Computed values

Task: estimate the r²SCAN ΔSCF on r²SCAN+rVV10 geometries result for a surface Ni atom (bonded to H, 6 Al and 4 Ni, and to Si of the adsorbate; level with the adsorbate-free surface's top heavy atom; one of 2 alike) beside intact adsorbed SiH3(NMe2) on bare NiAl (110) substrate (surface coverage 1.08 nm⁻²) (remark: its lab check passed, but had no case like this).
Answer: core-level Ni 2p3/2 binding energy (from the Fermi level, calibrated to one measured line) 853.40 eV, core-level Ni 2p3/2 binding-energy shift (relative to the substrate's own line) 0.53 eV, initial-state part of the Ni 2p3/2 shift (relative to the substrate's own line) 0.55 eV and final-state (screening) part of the Ni 2p3/2 shift (relative to the substrate's own line) -0.02 eV

Task: estimate the RPBE ΔSCF on r²SCAN+rVV10 geometries result for a surface Ni atom (bonded to 4 Si, and to In of the adsorbate; 0.1 Å below the adsorbate-free surface's top heavy atom; one of 2 alike) beside reacted InMe3 (split into CH3In (on Ni and Si) and 2 × CH3 (on Si)) on bare NiSi(010), in the setting Pnma, whose b is the shortest axis (coverage 0.89 per nm²) (remark: its lab check passed, but had no case like this; the thin slab distorts; the surface is metastable, as it has a lower form; its calibration, in a metal, may not carry over; other products may be lower).
Answer: core-level Ni 2p3/2 binding energy (from the Fermi level, calibrated to one measured line) 852.86 eV